When BiO6SbW (space group Pca2_1, #29) is calculated with r2SCAN+rVV10 with the gap of HSE06, with independent particles, the extinction coefficient κ of the film at a wavelength of 193 nm is 1.83 and the film refractive index at 193 nm is 2.51. We ran r2SCAN, with independent particles on C3Sc2W (space group Immm, #71) and found that its extinction coefficient κ of the film at a wavelength of 193 nm is 2.21, its film refractive index at 193 nm is 1.77 and its thickness for OD 3 at 193 nm is 48 nm. We ran r2SCAN with the gap of HSE06, with independent particles on ordered Sr2AlTa0.25Nb0.75O6 (space group Pm-3m, #221) and found that its extinction coefficient κ of the film at a wavelength of 193 nm is 1.30 and its film refractive index at 193 nm is 2.11. We ran r2SCAN with the gap of HSE06, with independent particles on InN (space group Pbca, #61) and found that its extinction coefficient κ of the film at a wavelength of 193 nm is 1.17 and its film refractive index at 193 nm is 2.07. When Ir2OsTi (space group P4/mmm, #123) is calculated with r2SCAN, with independent particles, the extinction coefficient κ of the film at a wavelength of 193 nm is 2.49, the film refractive index at 193 nm is 1.11 and the thickness for OD 3 at 193 nm is 45 nm. We ran r2SCAN with the gap of HSE06, with independent particles on S4Sc2Sr (space group Pnma, #62) and found that its extinction coefficient κ of the film at a wavelength of 193 nm is 1.60 and its film refractive index at 193 nm is 2.22. When BiGaGe2 (space group I-42d, #122) is calculated with r2SCAN+rVV10, with independent particles, the extinction coefficient κ of the film at a wavelength of 193 nm is 2.26, the film refractive index at 193 nm is 0.84 and the thickness for OD 3 at 193 nm is 50 nm. When Ga2Ti2TaNbO12 (space group Cmm2) is calculated with r2SCAN with the gap of HSE06, with independent particles, the extinction coefficient κ of the film at a wavelength of 193 nm is 1.29 and the film refractive index at 193 nm is 2.12. We ran r2SCAN+U with the gap of HSE06, with independent particles on GeMn2O6 (space group P4_2/mnm, #136) and found that its extinction coefficient κ of the film at a wavelength of 193 nm is 1.81 and its film refractive index at 193 nm is 2.18. We ran r2SCAN, with independent particles on B4FeW4 (space group C2/m, #12) and found that its extinction coefficient κ of the film at a wavelength of 193 nm is 2.36, its film refractive index at 193 nm is 2.26 and its thickness for OD 3 at 193 nm is 44 nm. We ran r2SCAN, with independent particles on Co4Ga5Pt (space group P4/mmm, #123) and found that its extinction coefficient κ of the film at a wavelength of 193 nm is 2.73, its film refractive index at 193 nm is 2.60 and its thickness for OD 3 at 193 nm is 37 nm. When Nb3Ge (space group P42/n) is calculated with r2SCAN, with independent particles, the extinction coefficient κ of the film at a wavelength of 193 nm is 2.43, the film refractive index at 193 nm is 1.67 and the thickness for OD 3 at 193 nm is 44 nm. When N2NaSb (space group R3m, #160) is calculated with r2SCAN with the gap of HSE06, with independent particles, the extinction coefficient κ of the film at a wavelength of 193 nm is 1.40 and the film refractive index at 193 nm is 3.16. We ran r2SCAN, with independent particles on Zr3Ta2Si3O (space group P63/mcm) and found that its extinction coefficient κ of the film at a wavelength of 193 nm is 2.09, its film refractive index at 193 nm is 2.16 and its thickness for OD 3 at 193 nm is 50 nm. We ran r2SCAN with the gap of HSE06, with independent particles on OSeSrZn (space group R3m, #160) and found that its extinction coefficient κ of the film at a wavelength of 193 nm is 1.31 and its film refractive index at 193 nm is 2.26. We ran r2SCAN with the gap of HSE06, with independent particles on GaRbS2 (space group C2/c, #15) and found that its extinction coefficient κ of the film at a wavelength of 193 nm is 1.11 and its film refractive index at 193 nm is 2.56.